When YScCo2Al (space group Imm2) is calculated with DFT-r2SCAN, the asymptotic Curie temperature is 430 K.